GaAl4N5 (space group R3m, #160); DFT (PBEsol); lowest optical phonon frequency at Γ (imaginary shown as negative) 109.2 cm^-1; mean high-frequency relative permittivity 4.861; direction-averaged lattice contribution to the thermal conductivity at 300 K 125.1 W/(m·K); phonon thermal conductivity κph in the plane normal to c at 300 K 158.6 W/(m·K); average lattice thermal conductivity of the isotopically pure crystal at 300 K 129.3 W/(m·K); directionally averaged long-wavelength refractive index 2.205
Ta2V3C2N3 (space group P-6m2, #187); DFT (PBEsol); electrical resistivity at 300 K 42.1 μΩ-cm
In2Se5S (space group P1, #1), -1% uniaxial strain parallel to [001]; DD-r2SCANH; calculated band gap Eg 1.58 eV
LiYPtSn (space group F-43m, #216); DFT (PBEsol); atomic volume 18.4 Å^3/atom
Ga3AlP4 (space group Cm); DFT (PBEsol) (remark: without LO-TO splitting); highest optical phonon frequency at Γ 458 cm^-1
HfW2Si6 (space group C222, #21); AM05; formation energy -0.50 eV per atom
SnGeSeTe (space group R3m, #160), 1 GPa; DFT (PBEsol); atomic volume 25.8 Å^3/atom
GaB2P3 (space group P3m1, #156); HSE06 hybrid DFT; CBM effective mass 0.32 m0
Li2NaTaS4 (space group P-42m); DFT (PBEsol); atomic volume 31.2 Å^3/atom
Mg3YZn4 (space group P4/mmm, #123); MS2; electronic DOS in a window of about ±0.2 eV centered on the Fermi energy 0.424 states/eV per atom
V5Ir (space group Cmmm, #65); LDA (VWN); electronic DOS in a window of about ±0.2 eV centered on the Fermi energy 0.796 states/eV per atom
α′-Ag3In, +0.5% uniaxial strain parallel to [111]; WC; calculated band gap Eg 0.00 eV